According to r2SCAN+rVV10, the ligand transfer Cl* + Hacac → acac* + HCl, which hands acac to a top Cu atom (originally bonded to 3 Cl) on (110) CuCl (1.60 nm² cell) (remark: this method missed its lab check on barriers; a lower path may exist; the whole slab distorted, so it may not be the real surface) has an activation barrier relative to the adsorbed state of 1.53 eV, a TS energy relative to separated reactants of 0.62 eV and a reverse activation energy from the adsorbed products of 0.02 eV.

According to DFT-PBEsol, rhombohedral Mo₃S₄ (space group R-3, No. 148) (r2SCAN structure) has an areal ballistic conductance for transport normal to the (0001) plane of 0.230 ×10¹⁵ S/m², an areal ballistic conductance for transport normal to the (10-10) plane of 0.217 ×10¹⁵ S/m², an areal ballistic conductance for transport normal to the (11-20) plane of 0.217 ×10¹⁵ S/m² and an areal ballistic conductance for transport normal to the (10-11) plane of 0.220 ×10¹⁵ S/m².

At the r2SCAN-D4//ωB97X-D3(BJ) level, the gas-phase dissociation ZnMe(OSiMe3) → Zn(OSiMe3) + CH3 (remark: not checked against measurements) shows a bond dissociation energy (BDE) at 0 K of 3.07 eV.

According to DFT (r2SCAN), cubic CoSi₂ (space group Fm-3m, No. 225) (fluorite-type structure, in compression along [110], other stresses relaxed) (remark: past the first instability in r2SCAN) has a shortest interatomic distance d(Si–Si) at the highest stress for pairs that were neighbours before straining of 2.48 angstrom, a length of the longest original Si–Si bond at the stress maximum of 3.42 angstrom, a smallest cobalt–silicon separation at maximum stress between atoms that were neighbours at zero strain of 2.28 angstrom and a maximum Co–Si bond length at peak stress (bonds as defined in the unstrained crystal) of 2.34 angstrom.

According to r2SCAN+rVV10, polar orthorhombic (Pca21) Hf₀.₅Zr₀.₅O₂ with Y on 6.25% of the cation sites and compensating vacancies on 1.56% of the O sites ((001) film at 0% biaxial strain, one quasi-random Hf15Zr15Y2O63 cell, uniform polarization reversal with oxygen crossing the cation planes, through Pbcm) has a mean anion travel with respect to the cation sublattice of 0.708 angstrom and a path-averaged dynamical charge of the anion of -2.02 e.

According to RPBE//rev-vdW-DF2, the bond scission of adsorbed CH₃C(CH)OH that gives CH₃C(CH)O* and H* on iridium (111) has a forward barrier E_a,fwd, referenced to the adsorbed reactant of 0.33 eV.

According to DFT (r2SCAN), an O atom (bonded to 1 Ga and 2 Zn at 1.84 to 1.89 Å) in non-crystalline In–Ga–Zn oxide with [In]:[Ga]:[Zn] = 2:1:1 (defect-free, quenched sample 6) (remark: such values missed their lab check; a learned potential made the glass) has a ¹⁷O quadrupolar coupling constant C_Q of 5.61 MHz and a quadrupolar asymmetry of 0.24.

According to DFT (r2SCAN), Al on Mo's site in Mo3Al (space group Pm-3n) has an Ω_rel (supercell size: 128 sites) of 0.8 Å^3 and a QTAIM charge of the Al antisite atom of 1.44 e.

At the r2SCAN+rVV10 level, a single Ni adatom on Si(100)-(2×1), with one Cl on each dimer atom (remark: this method missed its lab check on barriers; it lies within the top layers, so is no ordinary adatom) shows a lowest-barrier direction's hop activation energy of 1.357 eV and a hopping diffusion barrier along the second easiest direction of 1.364 eV.

According to HISS + transition-state theory with a kT/h prefactor, an N dangling bond (backed by two Ga and one Al) near the interface of Si3N4 on the polar faces of Al0.25Ga0.75N (0.8 Å into the Al0.25Ga0.75N from interface 2, the N face, (000-1), of Al0.25Ga0.75N against Si3N4, total charge 0, reaction: N• + H2 → N-H + H) (remark: one path at one site in one model; the released atom ends up bonded, not free; more than one step, with one saddle converged; not checked against measurements) has a log10(k_f/s⁻¹) with zero-point energy correction at 125 °C of 8.2, a log10(k_f/s⁻¹) with zero-point energy correction at 400 °C of 10.3, a log10 k_r (s⁻¹, ZPE-corrected, T = 125 °C) of 4.2 and a log10 k_r (s⁻¹, ZPE-corrected, T = 400 °C) of 8.0.

At the transition-state theory on r2SCAN+rVV10 level, tetrakis(dimethylamido)hafnium adsorbed on a full inhibitor layer of 1-hexyne (bound by BuCCH → C6H9* + ½ H2; 6.1 per nm²), less one molecule per cell, on clean Cu(111) surface (1.48 nm² cell) (remark: not checked against measurements; the reference layer relaxed to a lower form; with estimated vibrations) shows an Arrhenius E_des for intact molecular desorption at 250 °C of 0.69 eV, a log10 of the pre-exponential factor for molecular desorption in s⁻¹ at 250 °C of 19.1, a 150 °C rate constant for desorption as the intact molecule, as log10(k/s⁻¹) of 10.8 and a 250 °C rate constant for desorption as the intact molecule, as log10(k/s⁻¹) of 12.4.

At the optB88-vdW//rev-vdW-DF2 level, the reaction cyclo[C(CH2CH3)CHCH(O)CHCHCH]* + O* → cyclo[C(CHCH3)CHCH(O)CHCHCH]* + OH* on Mo(111) (remark: not checked against measurements) shows a ΔE_rxn (species adsorbed separately) of 0.14 eV.

According to ωB97M-V/SMD//B3LYP-D4, the third transition state in the aqueous cleavage of the Si-C bond of SiF3-CH2SiH3 (a cluster model of SiC or SiCO) by F⁻ (3 further explicit waters, etchant at 1 mol/L, associative path; at this point: Si-C breaks and H transfer) has a Wiberg bond index of the Si–C bond to the leaving group of 0.34, an IAO charge on the central Si atom of 1.98 e and an IAO charge on the leaving C of -1.11 e.

At the r2SCAN+rVV10 level, one He atom in vitreous Nb₂O₅ (at one cell's bottleneck, in a ring of 6 Nb and 6 O atoms, centred 2.08 Å from the nearest atom of the undisturbed glass, closest contact He to O 2.35 Å) (remark: not checked against measurements; a learned potential made the glass) shows an overall permeation barrier along the optimal minimum-energy path (MEP) through the glass, referenced to the isolated gas species of 0.16 eV, an E_a for diffusion (highest transition state on the easiest route through the glass vs. the most stable site) of 0.22 eV and a ΔE_ZPE for the barrier to permeation of 0.04 eV.

At the ωB97X-D3(BJ) level, gaseous Al(allyl)3 (name: tris(allyl)aluminium) shows a net Hirshfeld charge on the Al atom of 0.47 e, a least positive Hirshfeld charge on one allyl ligand of -0.20 e and a most positive Hirshfeld charge on one allyl ligand of -0.08 e.

According to LAK on r2SCAN geometries, a Zn atom (bonded to 4 O; 2.41 Å from the defect) at interstitial H (charge -1; as a hydroxyl; nearest metals Zn at 2.4 Å, Zn at 2.5 Å, In at 2.7 Å, Zn at 2.9 Å and Zn at 3.3 Å) in non-crystalline In–Ga–Zn oxide with [In]:[Ga]:[Zn] = 5:1:6 (remark: such values missed their lab check; a learned potential made the glass; it may ionize in a larger cell; metals trap two of the electrons, and in HSE06 such forms are almost never as stable as charge +1) has a C_Q (e²qQ/h) of ⁶⁷Zn of 18.3 MHz.

At the transition-state theory on rev-vdW-DF2//r2SCAN+rVV10 level, the reaction CoCp(CO)2 → CoCp(CO)2* (between the inhibitors; CoCp(CO)2 = dicarbonyl(cyclopentadienyl)cobalt) at a full inhibitor layer of bis(dimethylamino)dimethylsilane (bound by SiMe2(NMe2)2 → SiC6H17N2* + ½ H2; 1.9 per nm²) on clean Ru(0001) surface (1.57 nm² cell, gas at 10 Pa) (remark: not checked against measurements; from a constrained structure, not a true saddle; the inhibitors move aside, over an unknown barrier; the top may be a constrained point on the way into the layer; with estimated vibrations) shows a log10 of the net rate per site in s⁻¹ at 150 °C, for this reaction in the absence of competing ones of -1.6, a log10 of the net rate per site in s⁻¹ at 250 °C, for this reaction in the absence of competing ones of -1.5 and a log10 of the net rate per site in s⁻¹ at 350 °C, for this reaction in the absence of competing ones of -2.6.

At the r2SCAN+rVV10 level, HNEtMe adsorbed on bare W(110) (coverage 0.88 per nm², intact) shows a net atoms-in-molecules (Bader) charge on the adsorbate of 0.01 e and a Δφ upon adsorption of -1.09 eV.

At the HSE06 on r2SCAN geometries level, an O atom (neighbours Ga at 1.84 Å (which has 4 O), In at 2.10 Å (6 O), In at 2.12 Å (5 O); 2.5 Å from the defect) at interstitial H (charge -1; as H on metal; nearest metals Zn at 1.8 Å, In at 2.0 Å, In at 2.4 Å, Ga at 2.7 Å and Ga at 2.7 Å) in amorphous InGaZnO4 (cooled at 3 K/ps) (remark: such values missed their lab check; a learned potential made the glass; usually not the lowest form at this charge) shows a ¹⁷O quadrupolar coupling constant C_Q of 3.82 MHz and a quadrupolar asymmetry of 0.42.

According to one-shot HSE06 on r2SCAN+rVV10 orbitals and geometries, a free-standing (111) film of 2 cation layers cut from polar orthorhombic (Pca21) Hf0.5Zr0.5O2 (polar axis c, Hf and Zr in alternate planes, with 4 H2O taken up on each face and 1 × (H⁺ taken off on the positive face and H⁺ added on the negative face) per 45 Å² cell) (remark: this method missed its lab check; some molecules are loosely bound and turn easily; sensitive to the arrangement of H; the k-mesh can miss a band edge) has an ionization energy from the bulk VBM at the positive polar surface of 6.92 eV and an E_vac − E_VBM(bulk) at the negative polar surface of 5.89 eV.

At the ωB97X-D3(BJ) level, the reactant complex of the gas-phase reaction Si(CH3)3(NHSi(CH3)3) + Si(NH2)4 → Si(CH3)3(NHSi(NH2)3) + Si(CH3)3(NH2) (singlet; second reactant: a molecular model of an amino group; surface modeled: silicon nitride) shows a S_rel (298 K, 1 bar, separated reactants as zero) of -170.0 J/(mol K) and a Hirshfeld fragment charge (first reactant) of -0.02 e.

According to r2SCAN+rVV10, the reaction N-H* + Ru(EtCp)2 → N-Ru(EtCp)* + EtCpH (Ru(EtCp)2 = bis(ethylcyclopentadienyl)ruthenium) at a full inhibitor layer of 1,2,4-triazole (bound by triazole + NH2* → C2H2N3* + NH3; 3.4 per nm²) on a-Si₃N₄ with 4.3 NH₂/nm² and 4.3 NH/nm² (1.16 nm² cell) (remark: one patch of a glass that a learned potential made; the slab has a lower form) has a partial charge of the reacting N atom at the transition state from Bader analysis of -2.08 e, a partial charge of the reacting H atom at the transition state from Bader analysis of 0.37 e, a partial charge of the reacting Ru atom at the transition state from Bader analysis of 0.82 e and a partial charge of the reacting C atom at the transition state from Bader analysis of -0.20 e.

At the HISS level, rhenium substituting for zirconium in m-ZrO₂ (net spin 1 μB at charge -4 and 0 μB at charge -5) (remark: one charge is never the lowest (negative U); an unsure charge correction; such values missed their lab check) shows an E_abs for electron photoemission to the conduction band from q = -5 (vertical) of 1.32 eV.

At the DFT-PBEsol level, B-substituted wurtzite AlN (12.5% cation-site substitution) (stress-free, one quasi-random Al42B6N48 cell) shows a c-axis longitudinal acoustic velocity with piezoelectric stiffening of 11.03 km/s.

According to r2SCAN+rVV10, beryllium-doped Hf₀.₅Zr₀.₅O₂, monoclinic P21/c polymorph, 3.12% cation-site substitution, 1.56% of O sites vacant as compensation (clamped to the polar phase's (111) plane at 0% biaxial strain, in its own lowest orientation, one quasi-random Zr16Hf15BeO63 cell) (remark: the monoclinic phase is strongly distorted) has an ECN of O of 3.1 and a mean bond length at O sites of 2.098 angstrom.

According to r2SCAN ΔSCF on HSE06 geometries, a Si atom (bonded to 1 P at 2.29 Å, 2 Si at 2.37 to 2.38 Å and 1 Ge at 2.40 Å; bonded to the added P; 1.8 Å into the Si0.75Ge0.25 from the Si0.75Ge0.25/SiO2 interface at the channel's upper face) at a Si dangling bond (backed by one Ge, one O and one Si) with P in place of the Si (charge 0; 0.5 Å into the Si0.75Ge0.25 from the Si0.75Ge0.25/SiO2 interface at the channel's upper face) in a stack of HfO₂/SiO₂/strained-Si₀.₇₅Ge₀.₂₅(001) stack (Si in-plane lattice parameter) (remark: atoms' shifts narrowly missed their lab check; one small model of the interface; the alloy is an ordered stand-in; the frozen core made Si's shifts 12% too large in test molecules) has a ΔBE (Si 2p, same atom, with defect minus without) of 0.26 eV.

At the transition-state theory with Eckart tunneling on CCSD(T)//ωB97X-D3(BJ) level, the metathesis reaction Zn(CH₃)₂ + SiH₂Cl₂ → Zn(CH₃)Cl + SiH₂ClCH₃ in the gas phase (remark: not checked against measurements; its basis overbinds saddles with such heavy atoms, so the barrier is probably too low) shows a log₁₀ of the rate coefficient in cm³ molecule⁻¹ s⁻¹ at 100 °C in the high-pressure limit of -27.7, a log₁₀ of the rate coefficient in cm³ molecule⁻¹ s⁻¹ at 200 °C in the high-pressure limit of -24.9, a log₁₀ of the rate coefficient in cm³ molecule⁻¹ s⁻¹ at 300 °C in the high-pressure limit of -23.0 and a log₁₀ of the rate coefficient in cm³ molecule⁻¹ s⁻¹ at 400 °C in the high-pressure limit of -21.7.

At the DD-PBE0 on HSE06 geometries level, Au on Si's site in α-quartz SiO2 (space group P3221) (charge +1, spin 1, about C1 symmetry, nucleus: Si with 4 O at 1.60 to 1.67 Å, 3.2 Å from the atom with the most spin, mean of 2 alike) shows a ∫(ρ↑ − ρ↓) dV over the atom's Voronoi cell of -0.007 electrons.

At the CCSD(T)//ωB97X-D3(BJ) level, gaseous MoFCl (name: chlorofluoromolybdenum) (remark: not checked against measurements) shows a first vertical ionization energy of 9.02 eV, an adiabatic ionization potential of 8.71 eV, an EA (vertical) of 1.21 eV, an adiabatic EA of 1.97 eV and an anion VDE of 2.41 eV.

At the PBEsol + Boltzmann transport with a constant mean free path level, hexagonal TiBaS₃ (space group P6₃/mmc, No. 194) (r2SCAN structure) (remark: not checked against measurements; its Fermi surface is small, so slight doping could change this greatly; it has a gap, or nearly one, in some functional, so may be no metal) shows an orbital MR (B ⊥ I, Bλ = 100 T nm, three-axis average) of 6.1 %, an orbital MR (B ⊥ I, Bλ = 1000 T nm, three-axis average) of 130 %, a longitudinal orbital magnetoresistance Δρ/ρ at Bℓ = 100 T nm, averaged over three axes of 2.7 % and a longitudinal orbital magnetoresistance Δρ/ρ at Bℓ = 1000 T nm, averaged over three axes of 33 %.

According to RPBE + defect scattering theory, a native silicon interstitial in tetragonal Ta₂Si (space group I4/mcm, No. 140) (remark: not checked against measurements; a host atom left its site as it relaxed; spin-orbit coupling would change it) has an average residual resistivity per at.% over crystal directions, dilute limit of 35.0 μΩ cm per at.%.

According to ωB97X-D3(BJ), gaseous RhH(CO)3 (name: tricarbonylhydridorhodium) has a Rh–H distance of 1.609 angstrom, a shortest central atom–ligand distance d(Rh–C) of 1.923 angstrom, a longest Rh–C distance from the central atom to a ligand of 1.948 angstrom, a smallest carbon–rhodium–carbon angle of 99 deg, a θ_max(C–Rh–C) of 162 deg and a smallest ∠(C–Rh–H) of 81 deg.